{"compound": "Pt5Au4", "space_group": "I4/mmm", "system": "(110) surface", "method": "r2SCAN", "surface energy [J/m2]": 1.45}
{"compound": "Cu7Al", "space_group": "Fm-3m, #225", "method": "r2SCAN", "ratio of the second-greatest to the greatest of the three principal plasma energies": 1, "share of sunlight that a flat surface absorbs [%]": 21, "transmittance of daylight through a film 200 nm thick [%]": 0.00, "plasmonic quality −ε1/ε2 at 555 nm": 0.94, "reflectance at 555 nm [%]": 65, "contrast of the reflectance between polarisations at 555 nm [points]": 0}